Calculated properties

clean β-Si3N4(0001) surface, O atom (in C12H9Co2O6; bonded to C; one of 3 alike) of reacted dicobalt hexacarbonyl tert-butylacetylene (split into C12H9Co2O6 (on N and Si) and H (on N)), adsorption density 0.67 nm⁻² / r2SCAN ΔSCF on r2SCAN+rVV10 geometries (remark: not checked against measurements; the surface is metastable, as it has a lower form; other products may be lower; less sure, as electrons probably drifted into a level that the hole pulls down) / core-level O 1s binding-energy shift (relative to O bonded to C in gaseous CCTBA): -1.10 eV / final-state (screening) part of the O 1s shift (relative to O bonded to C in gaseous CCTBA): -1.12 eV
α-quartz SiO2(10-10) with 7.6 vicinal silanols per nm², band of the Si-O stretch of OH bonded to Si (mixed with the motion of the slab's own bonds; bend of OH bonded to Si; the 2nd highest in wavenumber of 3 such; 2 modes per cell) at the reacting site after the step O-H* + HfCl4 → O-HfCl3* + HCl, 1.3 nm² supercell / rev-vdW-DF2 (remark: such values missed their lab check in r2SCAN+rVV10; the product may have lower forms; less sure, as it couples to atoms that were held) / harmonic wavenumber (intensity-weighted mean): 906 cm-1
Si, complex of a substitutional In impurity and a Cr interstitial defect, charge +1, spin 2, about Cs symmetry, nucleus: Si with 4 Si at 2.32 to 2.42 Å and 1 Cr at 2.52 Å, 2.52 Å from the atom with the most spin, mean of 2 alike / HSE06 (remark: the isotropic part lacks core polarization) / principal ²⁹Si hyperfine value (smallest in size): 5.88 MHz / principal ²⁹Si hyperfine value (middle in size): 7.40 MHz / principal ²⁹Si hyperfine value (largest in size): 9.61 MHz
bare β-Ga2O3(010), surface O atom (bonded to 2 Ga, and to Si of the adsorbate; level with the adsorbate-free surface's top heavy atom; one of 2 alike) beside reacted SiH2Cl2 (split into SiH2 (on O) and 2 × Cl (on Ga)), coverage 0.73 per nm² / r2SCAN on r2SCAN+rVV10 geometries (remark: the surface is metastable, as it has a lower form; other products may be lower) / Bader charge of O (ground state): -1.47 e / Bader charge of O (with the core hole, counting its charge): -0.88 e / range of the initial-state O 1s shifts over the like atoms (highest less lowest): 0.30 eV
amorphous Hf2Si2O5N2, reaction Hf-O + HCl → Hf-Cl + H-O of one molecule with one Hf-O bond, at one 2.33 Å bond picked as typical, with the attacked Hf bonded to 5 O and 3 N, and the leaving O to 1 Si and 2 Hf at angles of 92° and 100° to the bond, in the product / r2SCAN+rVV10 (remark: a learned potential made the glass; other bonds change too; the molecule falls apart with no barrier) / Bader charge of the attacked Hf: 2.53 e / Bader charge of the leaving O: -1.46 e / Bader charge of the molecule's Cl: -0.71 e / Bader charge of the transferred H: 0.64 e
exit-channel complex of the gas-phase W(CH3)3Cl3 + Al(CH3)3 → W(CH3)4Cl2 + Al(CH3)2Cl ligand exchange, multiplicity: singlet / ωB97X-D3(BJ) / W-Cl distance (bond that the reaction breaks): 2.64 Å / W-Cl Mayer bond order (bond that the reaction breaks): 0.51 / Al-C distance (bond that the reaction breaks): 3.79 Å / Al-C Mayer bond order (bond that the reaction breaks): 0.00 / W-C distance (bond that the reaction forms): 2.16 Å / W-C Mayer bond order (bond that the reaction forms): 1.13
aqueous [Au(C3H2O4)(OH)]²⁻ ion, linear, singlet, ligand bound by 1 carboxyl O; ligand, in any protonation state: malonate / B3LYP-D4/C-PCM with no outer waters / bond length from Au to the ligand's carboxyl O: 2.051 Å / bond length from Au to hydroxide: 2.012 Å
the reaction Rh(EtCp)(CO)2* + H* → Rh(CO)2* + EtCpH* on Rh(111) precovered with 10.2 H per nm², 1.57 nm² cell, EtCpH: 1-ethylcyclopentadiene / rev-vdW-DF2 (remark: the barrier may be too high, as the path starts above the reactants' lowest state) / Rh-C distance in the transition state (breaking bond): 2.37 Å / C-H distance in the transition state (forming bond): 1.55 Å / magnitude of the transition state's imaginary frequency (rigid slab): 613 cm-1 / net Bader charge on the adsorbate in the transition state: -0.18 e / zero-point correction to the forward barrier: -0.12 eV
(100) LiF surface, reaction Li* + DME(g) → Li(DME)* (DME = 1,2-dimethoxyethane) at a top Li atom (originally bonded to 5 F), surface unit cell of 1.18 nm² / ωB97M-V//r2SCAN+rVV10 (remark: not checked against measurements) / reaction energy of the ligand's uptake: -0.66 eV
Ag_Co at the Si-terminated CoSi2(111)/Ta-terminated WC-type TaN(0001) coincidence interface, one impurity atom per 0.86 nm², near-coincidence match of 7:12 surface cells, in-plane rotation 10.9°, misfit accommodated by straining TaN -2.2% and -2.2% / RPBE (remark: not checked against measurements; an idealized interface, with no sites tried inside the TaN) / segregation energy from a substitutional site in bulk CoSi2 (negative if bound) (most stable site): -0.67 eV
reaction 2 MoCl5(g) + 10/3 (CH3)3CNH2(g) → Mo2N(s) + 10/3 CH3C(CH2)CH3(g) + 7/6 N2(g) + 10 HCl(g) / optB88-vdW//rev-vdW-DF2 (remark: this method missed its lab check, putting depositions too far uphill) / electronic reaction energy: 5.72 eV / reaction free energy with each gas at 1 bar (200 °C): -1.69 eV / reaction free energy with each gas at 1 bar (300 °C): -2.96 eV / reaction free energy with each gas at 1 bar (400 °C): -4.23 eV
gaseous CrO2(NMe2)2, name: bis(dimethylamido)dioxochromium / ωB97X-D3(BJ) / Cr-O distance (center to ligand): 1.556 Å / Cr-N distance (center to ligand): 1.794 Å / N-Cr-N angle: 109 degrees / N-Cr-O angle: 108 degrees / O-Cr-O angle: 117 degrees
cubic Nb [Im-3m], substitutional Rh impurity / optB86b-vdW on r2SCAN geometries (remark: not checked against measurements) / solution energy (against bulk Rh): -1.29 eV
monoclinic As2Se3 [P21/c], interstitial Pt / r2SCAN+rVV10 / Bader charge of the Pt atom (defect charge +2): 0.08 e / Bader charge of the Pt atom (defect charge 0): -0.21 e / Bader charge of the Pt atom (defect charge -2): -0.27 e
gaseous Rh(C4H6), name: (butadiene)rhodium / G0W0@ωB97X-D3(BJ)//ωB97X-D3(BJ) (remark: not checked against measurements) / binding energy of occupied level 1 (counted from the highest, with levels of like energy grouped): 6.4 eV / binding energy of occupied level 2 (counted from the highest, with levels of like energy grouped): 7.0 eV / binding energy of occupied level 3 (counted from the highest, with levels of like energy grouped): 7.5 eV / binding energy of occupied level 4 (counted from the highest, with levels of like energy grouped): 7.7 eV / binding energy of occupied level 5 (counted from the highest, with levels of like energy grouped): 8.0 eV / binding energy of occupied level 6 (counted from the highest, with levels of like energy grouped): 8.2 eV
F⁻-induced Sn–O bond scission in the SnO2 model cluster SnF3-OSn(OH)3 in water, 3 additional explicit waters, etchant concentration 1 mol/L, via initial coordination of the entering group to the metal / PBE0-D3(BJ)/SMD//B3LYP-D4 (remark: this method missed its lab check; the change with temperature is unreliable; rough, as its top isn't a saddle; the metal has fewer neighbors than in many solids, so may react far more easily than its film; the metal may hold too few waters; ωB97M-V's barriers on metals are below measured ones; forms with a further bridge, which can be much lower, were left out) / log10 of the Eyring rate per bond in s⁻¹ (80 °C, 1 mol/L of etchant): 1.7
hydroxyl-covered monoclinic HfO2(-111) with OH densities of 2.3 nm⁻² (terminal) and 2.3 nm⁻² (bridging), Se atom (bonded to 2 H, and to Hf of the surface) of intact adsorbed H2Se, adsorption density 0.76 nm⁻² / r2SCAN ΔSCF on r2SCAN+rVV10 geometries (remark: its lab check passed, but had no case like this; its calibration, in a metal, may not carry over; at best metastable, as a reacted form is lower) / core-level Se 3d5/2 binding energy (from the vacuum level of the adsorbate-free surface, calibrated to one measured line): 61.57 eV
gas-phase ligand exchange NbCp(CO)4 + AlH3 → NbH(CO)4 + AlH2Cp / PW6B95-D3(BJ)//ωB97X-D3(BJ) (remark: not checked against measurements) / reaction enthalpy at 298 K: 221.6 kJ/mol
(110) ZnF2 with one additional ZnF2 unit, ligand transfer F* + HCl → Cl* + HF, which hands Cl to the added Zn atom (originally bonded to 5 F), surface unit cell of 1.65 nm² / r2SCAN+rVV10 / zero-point correction to the activation barrier (from the adsorbed state): -0.04 eV / zero-point correction to the transition-state energy (relative to the separated reactants): 0.01 eV / zero-point correction to the adsorption energy before reaction: 0.05 eV
amorphous In2O3, O atom (bonded to 4 In; 3.82 Å from the defect) at interstitial H (charge +1; as a hydroxyl; nearest metals In at 2.7 Å, In at 2.7 Å, In at 2.7 Å, In at 3.2 Å and In at 3.8 Å) / LAK on r2SCAN geometries (remark: such values missed their lab check; a learned potential made the glass; the structure isn't a minimum in HSE06) / quadrupole coupling C_Q of ¹⁷O: 1.99 MHz
excess sulfur atom in a-Ta2N, mean of the per-cell values / r2SCAN (remark: not checked against measurements; a most stable site has a host atom moved to another place, and a lower one may have been missed; a learned potential made the glass) / zero-point correction to the solution energy at the most stable site (from triplet S2 gas): 0.04 eV
aqueous cleavage of the Ge-Ge bond of Ge(GeH3)3-GeH3 (a cluster model of germanium) by acid hydrolysis with H3O⁺, 3 extra explicit H2O, [etchant] = 1 M, direct route, no adduct / ωB97M-V/SMD//B3LYP-D4 (remark: this method missed its lab check) / Gibbs energy of the reactant complex relative to the separated reactants (25 °C): 32.1 kJ/mol / Gibbs energy of the transition state relative to the separated reactants (Ge-O forms, Ge-Ge breaks and 2 H transfers, 25 °C): 193.5 kJ/mol / Gibbs energy of the product complex relative to the separated reactants (25 °C): 54.3 kJ/mol
Ba,W-codoped polar orthorhombic Hf0.5Zr0.5O2 (Pca2₁) with 6.25% Ba and 6.25% W on the cation sites, zero external stress, random alloy modelled by one Hf14Zr14Ba2W2O64 SQS / PBEsol (remark: not checked against measurements) / lattice constant a: 5.275 Å / lattice constant b: 5.092 Å / lattice constant c: 5.113 Å
amorphous multicomponent oxide with In, Ga and Zn cations in a mole ratio of 1:3:6, Zn atom (bonded to 3 O; to 4 O without the defect; 1.81 Å from the defect) at an O vacancy with one H 2.9 Å away (charge -1; as H on metal; the missing O was bonded to 1 Ga and 2 Zn; the metals nearest to the vacant site are Ga at 1.5 Å, Zn at 1.7 Å, Zn at 1.8 Å, Zn at 2.7 Å and Ga at 3.3 Å) / r2SCAN (remark: such values missed their lab check; a learned potential made the glass; metals trap two of the electrons, and in HSE06 such forms are almost never as stable as charge +1) / quadrupole coupling C_Q of ⁶⁷Zn: -33.8 MHz / field-gradient asymmetry η: 0.77
pre-reactive complex in the gas-phase reaction of VCl4 with (CH3)2NNH2 forming V(CH3N(CH3)NH)Cl3 and HCl, doublet state / ωB97X-D3(BJ) / entropy at 298 K and 1 bar relative to the separated reactants: -182.1 J/(mol K) / total Hirshfeld charge on the first reactant's atoms: -0.21 e / net spin population on the first reactant's atoms: 1.00
cubic InP [F-43m], Ti substituting for In at the In core of a 90° Shockley partial, Burgers vector 1/6⟨112⟩, line along ⟨110⟩, glide plane (111), core structure: glide set, with the double-period reconstruction, one defect per 16.7 Å of line / HSE06 on r2SCAN geometries (remark: the same calculation in r2SCAN missed its lab check in Si; includes the potential of a charged line, which depends on the cell) / binding energy to the dislocation (positive if they attract, Fermi level 0.82 eV above the valence band): 0.41 eV / binding energy to the dislocation (positive if they attract, Fermi level 1.35 eV above the valence band): 0.17 eV
MoN [Pnma], Ir on N's site / RPBE on r2SCAN geometries (remark: not checked against measurements; the perfect host can distort, which makes this less sure) / solution energy (against bulk Ir and N2): 5.67 eV
gas-phase protolysis Cu(hfac)(vtms) + HI → Cu(vtms)I + Hhfac, Hhfac: hexafluoroacetylacetone (enol), hfac: hexafluoroacetylacetonate, vtms: vinyltrimethylsilane, SiC5H12 / PW6B95-D3(BJ)//ωB97X-D3(BJ) (remark: the same calculation in ωB97M-V missed its lab check on activation energies) / activation enthalpy at 298 K (from separated reactants, singlet path): 2.9 kJ/mol
SiO2 on Si0.5Ge0.5(001) coherently strained to Si, Si dangling bond (backed by two Si and one Ge, a centre of the Pb family) near the interface, 0.9 Å into the Si0.5Ge0.5 from interface 1, total charge 0, reaction: Si-H + HF → Si-F + H2 / RPBE (remark: one path at one site in one model; the products have a lower arrangement; not checked against measurements) / reverse barrier: 1.80 eV / reaction energy (final less initial state): -0.40 eV
GaN, complex of substitutional Mn on the Ga site and substitutional P on the N site, charge +2, spin 1, about C3v symmetry, nucleus: P with 1 Mn at 2.16 Å and 3 Ga at 2.27 Å, part of the defect, 2.16 Å from the atom with the most spin / HSE06 (remark: the isotropic part lacks core polarization) / principal ³¹P hyperfine value (smallest in size): -19.8 MHz / principal ³¹P hyperfine value (middle in size): -19.8 MHz / principal ³¹P hyperfine value (largest in size): -93.5 MHz
monoclinic ZrO2 (P21/c) alloyed with Sn at 6.25% of the metal sites, coherent with the (111) plane of the polar phase at +2% biaxial strain, in its own most stable orientation, one SQS supercell (Zr30Sn2O64) / PBEsol (remark: not checked against measurements) / shortest edge of the pseudocubic cell: 4.961 Å / middle edge of the pseudocubic cell: 5.127 Å / longest edge of the pseudocubic cell: 5.328 Å
amorphous multicomponent oxide with In, Ga and Zn cations in a mole ratio of 5:1:6, O atom (of those within 4 Å) whose 1s level changes most at an O vacancy (charge 0) / LAK with a full core hole on r2SCAN geometries (remark: such values missed their lab check; a learned potential made the glass; some sites may ionize in a larger cell; some sites include a lasting rearrangement of the glass) / centroid of the O K-edge absorption (over 528 to 548 eV, with 1 eV broadening, calibrated to ZnO's measured peak, mean over the 3 sites where it's bonded to 2 In, 1 Ga and 1 Zn): 538.35 eV / centroid of the O K-edge absorption (over 528 to 548 eV, with 1 eV broadening, calibrated to ZnO's measured peak, mean over the 5 sites where it's bonded to 1 In and 3 Zn): 538.37 eV / shift of the onset of the O K-edge absorption (relative to the same atom without the defect, mean over 26 sites): -0.17 eV / shift of the onset of the O K-edge absorption (relative to the same atom without the defect, lowest of 26 sites): -0.50 eV / shift of the onset of the O K-edge absorption (relative to the same atom without the defect, highest of 26 sites): 0.59 eV / scatter (1σ) of the shift of the onset of the O K-edge absorption (over 26 sites): 0.30 eV